Relaxed structures from a DFT study of Rh on Si's site at the perfect screw dislocation in Si (Fd-3m)

They can include metastable forms and reference structures, such as a clean host or a free molecule. Learned potentials proposed many of the starting structures, and made any amorphous part.

The defect in the dipole's cell (RhSi575, net moment 1 μB), relaxed in r2SCAN:
576
Lattice="20.3435 -18.8596 1.9249 19.8426 18.8596 -1.9245 0 0 15.3992" pbc="T T T"
Si 28.888 9.814 -0.959
Si 13.287 8.964 -0.684
Si 26.653 9.075 -0.734
Si 13.281 6.608 -0.622
Si 24.41 13.013 -0.576
Si 17.763 5.875 -0.458
Si 24.436 5.927 -0.53
Si 19.972 9.04 -0.491
Si 15.506 9.773 -0.549
Si 22.193 9.847 -0.535
Si 15.505 12.132 -0.517
Si 22.187 12.206 -0.484
Si 19.981 6.683 -0.448
Si 17.723 12.937 -0.443
Si 17.791 3.52 -0.318
Si 17.701 15.293 -0.313
Si 19.912 16.112 -0.294
Si 13.571 -0.455 0.048
Si 15.736 0.359 -0.03
Si 39.062 0.399 0.004
Si 19.85 18.466 -0.05
Si 5.596 0.445 0.08
Si 28.785 0.534 0.287
Si 24.65 -3.501 0.403
Si 13.504 -2.815 0.357
Si 5.486 2.789 0.359
Si 34.524 3.473 0.385
Si 26.87 -2.692 0.545
Si 32.306 2.648 0.508
Si 11.319 -3.703 0.641
Si 7.719 3.51 0.61
Si 11.306 -6.023 0.715
Si 7.713 5.885 0.709
Si 29.147 -6.671 0.846
Si 30.011 6.669 0.843
Si 29.149 -9.034 0.925
Si 30.018 9.028 0.918
Si 9.053 -6.686 1.041
Si 9.93 9.016 0.98
Si 9.928 6.652 1.055
Si 31.362 -5.902 1.19
Si 27.749 3.686 1.246
Si 27.76 6.005 1.17
Si 12.165 9.76 1.197
Si 25.543 9.852 1.239
Si 31.353 -3.526 1.284
Si 14.41 5.843 1.35
Si 25.543 12.217 1.299
Si 6.763 -2.662 1.377
Si 12.205 2.676 1.352
Si 16.632 6.645 1.442
Si 23.321 6.708 1.406
Si 16.626 9.002 1.393
Si 23.316 9.066 1.373
Si 18.846 9.808 1.434
Si 14.382 12.913 1.397
Si 4.542 -3.481 1.497
Si 33.585 -2.801 1.532
Si 25.565 2.795 1.531
Si 14.426 3.484 1.494
Si 21.103 5.903 1.484
Si 18.838 12.164 1.476
Si 21.055 12.972 1.464
Si 10.285 -0.55 1.602
Si 18.915 2.733 1.64
Si 21.126 3.546 1.618
Si 21.027 15.328 1.603
Si 33.475 -0.457 1.808
Si 25.5 0.436 1.843
Si 23.336 -0.381 1.92
Si 2.192 0.437 1.896
Si 12.405 0.352 1.883
Si 18.989 0.381 1.906
Si 35.699 0.363 1.907
Si 16.784 -0.438 1.953
Si 6.675 -0.337 2.027
Si 19.157 -16.105 2.173
Si 21.36 -15.267 2.181
Si 21.283 -3.54 2.213
Si 16.834 -2.792 2.182
Si 21.336 -12.89 2.307
Si 19.166 -9.104 2.278
Si 19.114 -6.728 2.306
Si 14.62 -3.593 2.287
Si 23.493 -2.722 2.26
Si 35.656 2.707 2.26
Si 4.362 3.58 2.286
Si 16.877 -12.218 2.361
Si 23.572 -12.138 2.414
Si 16.909 -9.863 2.388
Si 14.632 -5.948 2.413
Si 21.317 -5.892 2.357
Si 14.655 -13.025 2.457
Si 23.637 -9.786 2.495
Si 25.803 -6.624 2.526
Si 10.154 -2.774 2.509
Si 12.41 -9.092 2.617
Si 25.841 -8.977 2.615
Si 12.416 -6.744 2.626
Si 28.045 -3.492 2.589
Si 31.153 3.481 2.553
Si 28.037 -5.859 2.711
Si 8.814 2.868 2.658
Si 31.15 5.846 2.691
Si 28.803 0.561 2.81
Si 8.71 0.562 2.931
Si 28.89 9.828 2.897
Si 7.933 -5.866 3.033
Si 11.06 5.849 3.049
Si 32.511 -6.749 3.114
Si 28.905 2.867 3.084
Si 26.659 9.075 3.143
Si 7.945 -3.497 3.152
Si 30.252 -2.77 3.231
Si 11.062 3.482 3.185
Si 13.285 6.633 3.235
Si 26.659 6.717 3.156
Si 13.279 8.996 3.173
Si 24.436 5.932 3.328
Si 15.505 9.78 3.303
Si 22.189 9.84 3.312
Si 15.498 12.137 3.334
Si 24.406 13.005 3.262
Si 34.713 -3.59 3.45
Si 17.756 5.867 3.39
Si 19.975 6.677 3.398
Si 19.968 9.034 3.356
Si 22.185 12.199 3.362
Si 17.716 12.942 3.409
Si 3.391 -2.708 3.477
Si 15.565 2.694 3.476
Si 17.78 3.51 3.527
Si 24.453 3.577 3.455
Si 17.693 15.299 3.541
Si 36.925 -2.783 3.552
Si 22.244 2.766 3.564
Si 19.904 16.111 3.562
Si 26.769 -0.34 3.715
Si 3.238 -0.364 3.813
Si 36.874 -0.429 3.781
Si 15.608 0.35 3.828
Si 22.291 0.415 3.833
Si 39.081 0.389 3.831
Si 19.83 18.462 3.826
Si 13.382 -0.463 3.93
Si 20.102 -0.406 3.86
Si 5.406 0.44 3.899
Si 32.499 0.357 3.856
Si 22.489 -16.066 4.087
Si 18.03 -15.338 4.133
Si 17.961 -3.589 4.113
Si 20.165 -2.758 4.107
Si 30.381 -0.547 4.139
Si 17.986 -5.952 4.239
Si 24.64 -3.487 4.248
Si 13.491 -2.807 4.205
Si 5.472 2.798 4.212
Si 34.519 3.488 4.246
Si 18.007 -12.982 4.266
Si 24.691 -12.928 4.34
Si 20.229 -12.172 4.262
Si 20.235 -9.819 4.272
Si 15.775 -9.089 4.339
Si 15.762 -6.735 4.32
Si 22.446 -6.659 4.307
Si 13.537 -12.243 4.428
Si 22.457 -9.016 4.366
Si 24.667 -5.849 4.404
Si 26.859 -2.665 4.366
Si 32.297 2.681 4.388
Si 26.916 -12.148 4.514
Si 13.549 -9.891 4.487
Si 26.944 -9.794 4.55
Si 11.258 -3.528 4.455
Si 7.659 3.685 4.498
Si 11.266 -5.902 4.55
Si 7.672 6.004 4.577
Si 29.154 -6.685 4.703
Si 30.017 6.651 4.683
Si 29.164 -9.043 4.788
Si 9.943 9.024 4.84
Si 30.02 9.014 4.757
Si 9.049 -6.668 4.899
Si 9.925 6.665 4.903
Si 31.405 -6.021 5.025
Si 27.801 5.885 5.033
Si 31.415 -3.702 5.098
Si 27.809 3.51 5.131
Si 12.168 9.776 5.08
Si 25.526 9.875 5.085
Si 6.771 -2.694 5.197
Si 12.214 2.647 5.23
Si 14.41 5.829 5.198
Si 16.626 8.999 5.242
Si 23.309 9.068 5.223
Si 25.528 12.23 5.151
Si 4.547 -3.496 5.334
Si 14.435 3.465 5.348
Si 21.095 5.906 5.333
Si 16.631 6.639 5.293
Si 23.312 6.711 5.256
Si 18.848 9.806 5.282
Si 18.842 12.164 5.323
Si 14.384 12.914 5.257
Si 21.062 12.974 5.312
Si 33.599 -2.811 5.381
Si 25.578 2.786 5.381
Si 21.038 15.332 5.449
Si 8.69 0.532 5.453
Si 18.906 2.733 5.486
Si 21.117 3.551 5.464
Si 33.664 -0.452 5.689
Si 6.57 -0.371 5.732
Si 18.968 0.381 5.732
Si 25.689 0.442 5.661
Si 16.782 -0.446 5.753
Si 23.464 -0.374 5.762
Si 2.194 0.42 5.802
Si 35.828 0.362 5.766
Si 12.302 0.321 5.876
Si 19.164 -16.12 6.019
Si 21.375 -15.307 6.043
Si 16.831 -2.801 6.017
Si 14.617 -3.601 6.129
Si 21.292 -3.532 6.067
Si 23.507 -2.716 6.119
Si 35.675 2.703 6.102
Si 4.357 3.577 6.143
Si 21.354 -12.952 6.176
Si 16.883 -12.212 6.216
Si 19.106 -9.053 6.212
Si 19.099 -6.7 6.185
Si 21.318 -5.889 6.206
Si 14.661 -13.014 6.317
Si 23.574 -12.152 6.262
Si 16.884 -9.855 6.258
Si 23.571 -9.796 6.307
Si 14.636 -5.956 6.251
Si 12.411 -9.093 6.431
Si 25.799 -9.015 6.436
Si 12.41 -6.736 6.425
Si 25.79 -6.653 6.367
Si 28.01 -3.501 6.411
Si 8.821 2.754 6.365
Si 31.121 3.481 6.432
Si 10.163 -2.884 6.501
Si 31.132 5.85 6.549
Si 28.014 -5.868 6.553
Si 30.359 -0.579 6.659
Si 28.885 9.814 6.735
Si 10.267 -0.579 6.78
Si 7.916 -5.862 6.891
Si 30.258 -2.885 6.937
Si 11.043 5.843 6.893
Si 32.505 -6.728 7.013
Si 7.915 -3.496 7.031
Si 11.03 3.475 7.008
Si 26.649 6.726 6.957
Si 13.288 8.964 7.02
Si 26.651 9.075 6.962
Si 28.913 2.756 7.077
Si 13.28 6.607 7.079
Si 24.41 13.012 7.124
Si 17.763 5.874 7.242
Si 24.435 5.927 7.169
Si 19.972 9.04 7.209
Si 15.506 9.772 7.154
Si 22.193 9.847 7.165
Si 15.505 12.131 7.184
Si 22.187 12.206 7.216
Si 34.709 -3.592 7.306
Si 3.412 -2.714 7.323
Si 15.583 2.698 7.334
Si 24.448 3.572 7.3
Si 19.98 6.683 7.252
Si 17.722 12.935 7.258
Si 36.919 -2.782 7.413
Si 22.236 2.765 7.404
Si 17.791 3.519 7.382
Si 17.701 15.291 7.387
Si 19.912 16.109 7.408
Si 32.393 0.322 7.561
Si 22.287 0.412 7.637
Si 13.571 -0.457 7.746
Si 3.368 -0.37 7.678
Si 20.081 -0.407 7.687
Si 26.664 -0.373 7.708
Si 36.872 -0.433 7.68
Si 15.738 0.352 7.669
Si 39.06 0.388 7.706
Si 19.85 18.461 7.653
Si 5.594 0.444 7.781
Si 22.488 -16.088 7.957
Si 18.041 -15.337 7.978
Si 17.945 -3.572 7.97
Si 20.155 -2.757 7.953
Si 28.783 0.532 7.987
Si 18.012 -12.984 8.115
Si 20.23 -12.178 8.108
Si 20.225 -9.825 8.148
Si 17.967 -5.928 8.101
Si 24.645 -3.506 8.101
Si 13.506 -2.817 8.054
Si 5.484 2.788 8.061
Si 34.523 3.469 8.084
Si 24.688 -12.927 8.201
Si 15.752 -9.085 8.199
Si 22.444 -9.021 8.214
Si 15.747 -6.729 8.177
Si 22.439 -6.665 8.157
Si 24.661 -5.864 8.25
Si 26.866 -2.697 8.243
Si 32.304 2.647 8.208
Si 13.522 -12.232 8.28
Si 13.522 -9.868 8.338
Si 11.32 -3.704 8.339
Si 7.716 3.51 8.311
Si 26.904 -12.129 8.411
Si 26.907 -9.778 8.412
Si 11.307 -6.023 8.411
Si 7.709 5.885 8.41
Si 29.145 -6.672 8.547
Si 30.009 6.668 8.54
Si 29.145 -9.036 8.629
Si 30.011 9.027 8.612
Si 9.054 -6.687 8.739
Si 9.922 9.015 8.682
Si 9.925 6.651 8.756
Si 31.36 -5.902 8.891
Si 27.747 3.684 8.945
Si 27.758 6.003 8.868
Si 12.159 9.76 8.9
Si 25.543 9.851 8.937
Si 31.352 -3.528 8.984
Si 14.411 5.841 9.049
Si 25.543 12.216 8.999
Si 6.762 -2.663 9.076
Si 12.205 2.675 9.052
Si 16.633 6.644 9.142
Si 23.321 6.708 9.105
Si 16.628 9.001 9.094
Si 23.316 9.066 9.073
Si 18.847 9.807 9.134
Si 14.381 12.913 9.097
Si 4.543 -3.483 9.198
Si 33.583 -2.804 9.232
Si 25.563 2.793 9.23
Si 14.427 3.481 9.193
Si 21.103 5.902 9.184
Si 18.838 12.164 9.177
Si 21.056 12.971 9.165
Si 10.286 -0.551 9.301
Si 18.915 2.732 9.341
Si 21.126 3.545 9.318
Si 21.028 15.326 9.304
Si 33.472 -0.459 9.508
Si 25.498 0.434 9.542
Si 23.334 -0.385 9.62
Si 12.406 0.35 9.582
Si 2.194 0.427 9.606
Si 18.989 0.38 9.607
Si 35.696 0.359 9.607
Si 16.784 -0.441 9.655
Si 6.675 -0.338 9.727
Si 19.156 -16.12 9.875
Si 21.367 -15.304 9.897
Si 21.278 -3.545 9.913
Si 16.835 -2.796 9.886
Si 21.345 -12.951 10.027
Si 19.088 -6.707 10.037
Si 14.62 -3.592 9.986
Si 23.488 -2.727 9.96
Si 35.652 2.702 9.96
Si 4.358 3.579 9.988
Si 16.877 -12.223 10.064
Si 23.562 -12.147 10.115
Si 16.869 -9.866 10.11
Si 19.09 -9.061 10.076
Si 14.632 -5.946 10.113
Si 21.306 -5.899 10.056
Si 14.654 -13.028 10.156
Si 23.556 -9.79 10.164
Si 25.789 -6.63 10.223
Si 10.155 -2.775 10.207
Si 12.4 -9.092 10.306
Si 25.779 -8.985 10.293
Si 12.415 -6.744 10.324
Si 28.039 -3.498 10.288
Si 31.149 3.478 10.253
Si 28.026 -5.866 10.41
Si 8.813 2.868 10.357
Si 31.144 5.843 10.389
Si 28.8 0.558 10.509
Si 8.711 0.561 10.631
Si 28.889 9.828 10.595
Si 7.934 -5.867 10.731
Si 11.06 5.848 10.748
Si 32.509 -6.749 10.814
Si 28.902 2.864 10.784
Si 26.659 9.074 10.842
Si 7.946 -3.498 10.851
Si 30.247 -2.774 10.931
Si 11.062 3.481 10.884
Si 13.285 6.632 10.934
Si 26.658 6.716 10.855
Si 13.279 8.996 10.871
Si 24.436 5.931 11.028
Si 15.505 9.781 11.002
Si 22.191 9.84 11.013
Si 15.498 12.138 11.033
Si 24.407 13.002 10.963
Si 34.712 -3.59 11.15
Si 17.757 5.867 11.09
Si 19.976 6.677 11.098
Si 19.971 9.034 11.057
Si 22.186 12.198 11.062
Si 17.717 12.943 11.109
Si 3.393 -2.713 11.18
Si 15.565 2.694 11.175
Si 17.781 3.51 11.227
Si 24.453 3.576 11.155
Si 17.693 15.301 11.241
Si 36.925 -2.782 11.252
Si 22.243 2.764 11.264
Si 19.904 16.113 11.262
Si 26.766 -0.343 11.414
Si 3.24 -0.371 11.518
Si 36.874 -0.428 11.481
Si 15.607 0.351 11.528
Si 22.29 0.413 11.534
Si 39.081 0.39 11.531
Si 19.831 18.465 11.527
Si 13.382 -0.463 11.629
Si 20.101 -0.41 11.562
Si 5.406 0.44 11.599
Si 32.495 0.352 11.555
Si 22.489 -16.08 11.803
Si 18.026 -15.346 11.832
Si 17.955 -3.586 11.829
Si 20.163 -2.764 11.811
Si 30.377 -0.552 11.838
Si 24.635 -3.491 11.948
Si 13.491 -2.807 11.905
Si 5.472 2.798 11.912
Si 34.511 3.481 11.945
Si 18.001 -12.991 11.969
Si 24.682 -12.928 12.044
Si 20.222 -12.183 11.959
Si 20.204 -9.832 12.021
Si 15.725 -9.085 12.033
Si 15.752 -6.732 12.027
Si 22.434 -6.664 12.009
Si 17.977 -5.947 11.963
Si 13.529 -12.247 12.125
Si 22.425 -9.022 12.076
Si 24.657 -5.854 12.103
Si 26.854 -2.669 12.065
Si 32.291 2.675 12.087
Si 26.907 -12.149 12.214
Si 13.514 -9.894 12.185
Si 26.9 -9.795 12.236
Si 11.265 -5.903 12.25
Si 11.258 -3.528 12.154
Si 7.658 3.686 12.197
Si 7.67 6.005 12.275
Si 29.148 -6.686 12.4
Si 30.015 6.65 12.383
Si 29.135 -9.044 12.479
Si 9.933 9.025 12.53
Si 30.014 9.014 12.46
Si 9.049 -6.668 12.598
Si 9.924 6.666 12.6
Si 31.401 -6.022 12.724
Si 27.8 5.883 12.733
Si 31.413 -3.703 12.797
Si 27.808 3.508 12.831
Si 12.162 9.776 12.774
Si 25.529 9.874 12.786
Si 6.772 -2.695 12.897
Si 12.215 2.647 12.929
Si 14.41 5.83 12.896
Si 16.627 9 12.941
Si 23.311 9.068 12.924
Si 25.529 12.228 12.852
Si 4.55 -3.499 13.035
Si 14.435 3.466 13.047
Si 21.095 5.906 13.033
Si 16.632 6.64 12.992
Si 23.313 6.71 12.957
Si 18.849 9.807 12.981
Si 18.843 12.165 13.022
Si 14.384 12.915 12.955
Si 21.062 12.975 13.011
Si 33.598 -2.811 13.08
Si 25.577 2.784 13.081
Si 21.039 15.333 13.148
Si 8.691 0.532 13.152
Si 18.907 2.733 13.186
Si 21.117 3.551 13.164
Si 33.664 -0.451 13.389
Si 6.571 -0.37 13.431
Si 18.969 0.381 13.432
Si 25.686 0.439 13.36
Si 16.78 -0.44 13.456
Si 23.461 -0.38 13.462
Si 2.193 0.426 13.501
Si 35.829 0.367 13.465
Si 12.302 0.321 13.576
Si 19.163 -16.117 13.721
Si 16.826 -2.791 13.723
Si 21.368 -15.292 13.751
Si 14.615 -3.598 13.831
Si 21.287 -3.549 13.77
Si 23.502 -2.724 13.82
Si 35.674 2.709 13.801
Si 4.358 3.58 13.842
Si 21.336 -12.923 13.893
Si 16.862 -12.223 13.911
Si 16.816 -9.872 13.946
Si 19.093 -6.743 13.908
Si 21.308 -5.911 13.917
Si 14.646 -13.024 14.015
Si 23.566 -12.151 13.967
Si 23.537 -9.8 14.021
Si 19.028 -9.122 13.955
Si 14.63 -5.953 13.956
Si 12.401 -9.092 14.137
Si 25.779 -9.014 14.143
Si 12.406 -6.735 14.127
Si 25.785 -6.654 14.066
Si 28.008 -3.502 14.11
Si 8.822 2.754 14.063
Si 31.12 3.481 14.132
Si 10.164 -2.884 14.201
Si 28.012 -5.869 14.252
Si 31.131 5.85 14.25
Si 30.359 -0.58 14.359
Si 10.267 -0.579 14.479
Si 7.917 -5.862 14.591
Si 30.257 -2.886 14.637
Si 11.044 5.845 14.59
Si 32.505 -6.728 14.711
Si 7.916 -3.497 14.731
Si 11.031 3.477 14.707
Si 26.65 6.726 14.658
Si 28.914 2.757 14.777
Si 34.71 -3.59 15.005
Si 3.412 -2.712 15.021
Si 15.582 2.702 15.034
Si 24.448 3.571 14.999
Si 36.92 -2.778 15.112
Si 22.237 2.765 15.104
Si 32.394 0.323 15.261
Si 22.287 0.411 15.336
Si 3.369 -0.366 15.374
Si 20.082 -0.408 15.386
Si 26.666 -0.37 15.408
Si 36.874 -0.426 15.379
Si 22.486 -16.076 15.657
Si 18.042 -15.326 15.675
Si 17.944 -3.573 15.668
Si 20.155 -2.76 15.653
Si 18.009 -12.963 15.811
Si 20.194 -12.056 15.8
Rh 20.306 -9.753 15.78
Si 17.966 -5.929 15.8
Si 24.69 -12.925 15.901
Si 15.742 -9.087 15.905
Si 15.745 -6.73 15.878
Si 22.45 -6.664 15.865
Si 13.52 -12.232 15.982
Si 13.516 -9.868 16.044
Si 22.503 -9.018 16.003
Si 24.673 -5.858 15.953
Si 26.907 -12.128 16.111
Si 26.914 -9.777 16.109
